First-principles data

Calculations on a Ga atom (bonded to 4 O and 1 H; to 5 O without the defect; 1.85 Å from the defect) at an O vacancy holding two H (charge 0; as two H on metals; the missing O was bonded to 1 In and 2 Ga; nearest metals In at 1.9 Å, Ga at 2.0 Å, Ga at 2.5 Å, Ga at 3.2 Å and Ga at 3.6 Å) in amorphous indium gallium zinc oxide with an atomic ratio of In:Ga:Zn = 2:3:1 with LAK on r2SCAN geometries (remark: such values missed their lab check; a learned potential made the glass; includes a lasting rearrangement of the glass) yield a quadrupole coupling C_Q of ⁷¹Ga of -14.9 MHz.
With LAK on r2SCAN geometries, we obtain for a Ga atom (bonded to 4 O at 1.83 to 1.88 Å) (the higher in coupling of 2 such) in amorphous indium gallium zinc oxide with an atomic ratio of In:Ga:Zn = 3:2:1 (quenched sample no. 3, free of defects) (remark: such values missed their lab check; a learned potential made the glass; the sign means little, as η is near 1) a quadrupole coupling C_Q of ⁷¹Ga of 18.5 MHz.
Calculations on a Ga atom (bonded to 4 O and 1 H; to 4 O without the defect; 2.06 Å from the defect) at an O vacancy with two H 2.2 and 4.7 Å away (charge +2; as one H on metal and a hydroxyl; the missing O was bonded to 2 In, 1 Ga and 1 Zn; the metals nearest to the vacant site are Zn at 2.0 Å, Ga at 2.1 Å, In at 2.5 Å, In at 2.9 Å and Ga at 3.2 Å) in amorphous indium gallium zinc oxide with an atomic ratio of In:Ga:Zn = 1:2:1 with LAK on r2SCAN geometries (remark: such values missed their lab check; a learned potential made the glass) yield a quadrupole coupling C_Q of ⁷¹Ga of -14.2 MHz.
Calculations on a Ga atom (bonded to 4 O; 2.42 Å from the defect) at interstitial H (charge +1; as a hydroxyl; nearest metals Ga at 2.4 Å, Ga at 2.4 Å, Ga at 2.8 Å, Zn at 3.0 Å and Ga at 3.1 Å) in amorphous indium gallium zinc oxide with an atomic ratio of In:Ga:Zn = 1:4:1 with r2SCAN meta-GGA (remark: such values missed their lab check; a learned potential made the glass; the sign means little, as η is near 1) yield a quadrupole coupling C_Q of ⁷¹Ga of 16.4 MHz and a field-gradient asymmetry η of 0.91.
Calculations on a Ga atom (bonded to 5 O; to 4 O without the defect; 2.69 Å from the defect) at an O vacancy (charge 0; the missing O was bonded to 2 Ga and 1 Zn; nearest metals Ga at 1.3 Å, Zn at 1.9 Å, Ga at 2.7 Å, Zn at 2.8 Å and In at 3.4 Å) in amorphous In-Ga-Zn oxide (In:Ga:Zn = 2:1:2) with r2SCAN meta-GGA (remark: such values missed their lab check; a learned potential made the glass; includes a lasting rearrangement of the glass) yield a quadrupole coupling C_Q of ⁷¹Ga of -24.3 MHz and a field-gradient asymmetry η of 0.77.
Calculations on a Ga atom (bonded to 4 O at 1.80 to 1.88 Å) (the higher in coupling of 2 such) in amorphous Ga-Zn-O with Ga:Zn = 5:1 (quenched sample no. 4, free of defects) with LAK on r2SCAN geometries (remark: such values missed their lab check; a learned potential made the glass) yield a quadrupole coupling C_Q of ⁷¹Ga of 27.0 MHz.
With LAK on r2SCAN geometries, we obtain for a Ga atom (bonded to 4 O; 3.87 Å from the defect) at an O vacancy with one H 2.1 Å away (charge -1; as H on metal; the missing O was bonded to 1 Ga and 2 Zn; the metals nearest to the vacant site are Zn at 1.4 Å, Ga at 1.6 Å, Zn at 2.8 Å, Zn at 3.4 Å and Zn at 3.6 Å) in amorphous-phase InGaZnO₄ (remark: such values missed their lab check; a learned potential made the glass; metals trap two of the electrons, and in HSE06 such forms are almost never as stable as charge +1) a quadrupole coupling C_Q of ⁷¹Ga of -12.3 MHz.
With LAK on r2SCAN geometries, we obtain for a Ga atom (bonded to 4 O at 1.84 to 1.89 Å) in amorphous In-Ga oxide (In:Ga = 2:1) (defect-free, quenched sample 8) (remark: such values missed their lab check; a learned potential made the glass) a quadrupole coupling C_Q of ⁷¹Ga of -13.8 MHz.
With LAK on r2SCAN geometries, we obtain for a Ga atom (bonded to 4 O; 2.28 Å from the defect) at interstitial H (charge +1; as a hydroxyl; nearest metals Ga at 2.3 Å, Ga at 2.5 Å, In at 2.7 Å, In at 2.8 Å and Ga at 3.3 Å) in amorphous In-Ga-O with In:Ga = 1:1 (remark: such values missed their lab check; a learned potential made the glass; includes a lasting rearrangement of the glass) a quadrupole coupling C_Q of ⁷¹Ga of -19.4 MHz.
With r2SCAN meta-GGA, we obtain for a Ga atom (bonded to 4 O; to 5 O without the defect; 3.75 Å from the defect) at interstitial H (charge -1; as H on metal; nearest metals In at 1.8 Å, In at 2.1 Å, Zn at 3.0 Å, In at 3.1 Å and In at 3.4 Å) in amorphous In-Ga-Zn oxide (In:Ga:Zn = 4:1:1) (remark: such values missed their lab check; a learned potential made the glass; usually not the lowest form at this charge) a quadrupole coupling C_Q of ⁷¹Ga of 22.2 MHz and a field-gradient asymmetry η of 0.30.
With r2SCAN meta-GGA, we obtain for a Ga atom (bonded to 5 O; 2.48 Å from the defect) at interstitial H (charge -1; as a hydroxyl; nearest metals Ga at 2.5 Å, Ga at 2.5 Å, Ga at 2.7 Å, Ga at 2.9 Å and Ga at 3.1 Å) in amorphous-phase Ga₂O₃ (remark: such values missed their lab check; a learned potential made the glass; metals trap two of the electrons) a quadrupole coupling C_Q of ⁷¹Ga of -5.9 MHz and a field-gradient asymmetry η of 0.87.
With r2SCAN meta-GGA, we obtain for a Ga atom (bonded to 4 O; 3.39 Å from the defect) at an O vacancy (charge 0; the missing O was bonded to 3 Ga; nearest metals Ga at 1.4 Å, Ga at 1.8 Å, Ga at 2.2 Å, Ga at 3.4 Å and Ga at 3.4 Å) in amorphous In-Ga-O with In:Ga = 1:5 (remark: such values missed their lab check; a learned potential made the glass) a quadrupole coupling C_Q of ⁷¹Ga of 17.4 MHz and a field-gradient asymmetry η of 0.88.
With HSE06 on r2SCAN geometries, we obtain for a Ga atom (with a share of the trapped electrons; neighbours O at 1.87, 1.99 and 2.07 Å; nearest metal In at 2.62 Å; 1.78 Å from the defect) at an O vacancy holding one H (charge -1; as H on metal; the missing O was bonded to 2 In and 1 Ga; nearest metals In at 1.6 Å, Ga at 1.8 Å, In at 2.5 Å, Ga at 3.1 Å and Ga at 3.3 Å) in amorphous In-Ga-O with In:Ga = 1:2 (remark: such values missed their lab check; a learned potential made the glass; metals trap two of the electrons, and in HSE06 such forms are almost never as stable as charge +1) a quadrupole coupling C_Q of ⁷¹Ga of -40.8 MHz and a field-gradient asymmetry η of 0.15.
With HSE06 on r2SCAN geometries, we obtain for a Ga atom (bonded to 4 O; 3.20 Å from the defect) at interstitial H (charge -1; as a hydroxyl; nearest metals Ga at 2.4 Å, Zn at 2.6 Å, Zn at 2.7 Å, Zn at 3.1 Å and Ga at 3.2 Å) in amorphous Ga-Zn-O with Ga:Zn = 2:1 (remark: such values missed their lab check; a learned potential made the glass; metals trap two of the electrons) a quadrupole coupling C_Q of ⁷¹Ga of 12.0 MHz.
Calculations on a Ga atom (bonded to 4 O; 3.77 Å from the defect) at an O vacancy holding one H (charge +1; as H on metal; the missing O was bonded to 2 Ga and 1 Zn; nearest metals Ga at 1.8 Å, Ga at 1.9 Å, Zn at 2.6 Å, Zn at 2.9 Å and Ga at 3.3 Å) in amorphous Ga-Zn-O with Ga:Zn = 1:1 with r2SCAN meta-GGA (remark: such values missed their lab check; a learned potential made the glass; the sign means little, as η is near 1) yield a quadrupole coupling C_Q of ⁷¹Ga of -15.7 MHz and a field-gradient asymmetry η of 0.90.
Calculations on a Ga atom (with a share of the trapped electrons; neighbours O at 1.84, 1.96 and 2.04 Å; nearest metal In at 2.66 Å; 1.62 Å from the defect) at an O vacancy with one H 3.4 Å away (charge -1; as H on metal; the missing O was bonded to 3 In and 1 Zn; the metals nearest to the vacant site are Ga at 1.6 Å, In at 1.7 Å, In at 2.4 Å, Zn at 3.0 Å and In at 3.6 Å) in amorphous indium gallium zinc oxide with an atomic ratio of In:Ga:Zn = 2:1:1 with LAK on r2SCAN geometries (remark: such values missed their lab check; a learned potential made the glass; metals trap two of the electrons, and in HSE06 such forms are almost never as stable as charge +1) yield a quadrupole coupling C_Q of ⁷¹Ga of -26.9 MHz and a field-gradient asymmetry η of 0.74.
Calculations on a Ga atom (with a share of the trapped electrons; neighbours O at 1.89, 1.91 and 1.99 Å; nearest metal Zn at 2.37 Å; 4.7 Å from the defect) at interstitial H (charge -1; as a hydroxyl; nearest metals Zn at 2.4 Å, Zn at 2.5 Å, Zn at 2.6 Å, Zn at 2.6 Å and Ga at 3.2 Å) in amorphous Ga-Zn-O with Ga:Zn = 1:2 with HSE06 on r2SCAN geometries (remark: such values missed their lab check; a learned potential made the glass; metals trap two of the electrons, and in HSE06 such forms are almost never as stable as charge +1; includes a lasting rearrangement of the glass) yield a quadrupole coupling C_Q of ⁷¹Ga of 25.4 MHz and a field-gradient asymmetry η of 0.63.
Calculations on a Ga atom (bonded to 4 O at 1.82 to 1.89 Å) in amorphous indium gallium zinc oxide with an atomic ratio of In:Ga:Zn = 1:3:6 (quenched sample no. 8, free of defects) with r2SCAN with semicore states (remark: such values missed their lab check; a learned potential made the glass) yield a quadrupole coupling C_Q of ⁷¹Ga of -10.1 MHz.
With r2SCAN meta-GGA, we obtain for a Ga atom (bonded to 4 O; 3.39 Å from the defect) at interstitial H (charge +1; as a hydroxyl; nearest metals Zn at 2.4 Å, Zn at 2.6 Å, Ga at 2.6 Å, In at 2.8 Å and Ga at 2.8 Å) in amorphous indium gallium zinc oxide with an atomic ratio of In:Ga:Zn = 1:1:2 (remark: such values missed their lab check; a learned potential made the glass) a quadrupole coupling C_Q of ⁷¹Ga of -9.5 MHz and a field-gradient asymmetry η of 0.34.
Calculations on a Ga atom (bonded to 5 O at 1.87 to 2.05 Å) in amorphous indium gallium zinc oxide with an atomic ratio of In:Ga:Zn = 3:1:1 (quenched sample no. 7, free of defects) with LAK on r2SCAN geometries (remark: such values missed their lab check; a learned potential made the glass) yield a quadrupole coupling C_Q of ⁷¹Ga of 15.0 MHz.
With r2SCAN meta-GGA, we obtain for a Ga atom (bonded to 5 O; 3.81 Å from the defect) at interstitial H (charge -1; as a hydroxyl; nearest metals Zn at 2.4 Å, Ga at 2.4 Å, In at 2.7 Å, Zn at 2.8 Å and Zn at 2.8 Å) in amorphous indium gallium zinc oxide with an atomic ratio of In:Ga:Zn = 1:3:2 (remark: such values missed their lab check; a learned potential made the glass; metals trap two of the electrons, and in HSE06 such forms are almost never as stable as charge +1; the sign means little, as η is near 1) a quadrupole coupling C_Q of ⁷¹Ga of -9.4 MHz and a field-gradient asymmetry η of 0.93.
With LAK on r2SCAN geometries, we obtain for a Ga atom (neighbours O at 1.81, 1.82, 1.83 and 2.00 Å; nearest metal In at 2.96 Å; 2.51 Å from the defect) at interstitial H (charge +1; as a hydroxyl; nearest metals Zn at 2.3 Å, Ga at 2.5 Å, Ga at 2.6 Å, In at 2.6 Å and In at 2.9 Å) in amorphous indium gallium zinc oxide with an atomic ratio of In:Ga:Zn = 2:1:3 (remark: such values missed their lab check; a learned potential made the glass) a quadrupole coupling C_Q of ⁷¹Ga of 27.4 MHz and a field-gradient asymmetry η of 0.26.